Mg6CdBi (P-6m2) was studied in DFT-PBEsol, where its net moment equals 0.0 μB per atom.
Ba7Cu8HgSi16O48 (P1) was studied in DFT-HSE06 (remark: the magnetic order is undecided), where its net moment equals 0.0 μB per atom.
Mo6CdB6 (I-4m2) was studied in DFT-r2SCAN, where its net moment equals 0.0 μB per atom.
NaPt2Al (P4/mmm) was studied in r2SCAN+rVV10, where its net moment equals 0.0 μB per atom.
GaSi4H3Se (P21/m) was studied in DFT-r2SCAN, where its net moment equals 0.0 μB per atom.
Within DFT-r2SCAN, NiSiP (F-43m) is found to have a net moment of 0.0 μB per atom.
Within DFT-r2SCAN, LaRuSiH (P4/nmm) is found to have a net moment of 0.0 μB per atom.
BeGaSiN3 (P2_1) was studied in DFT-HSE06, where its net moment equals 0.0 μB per atom.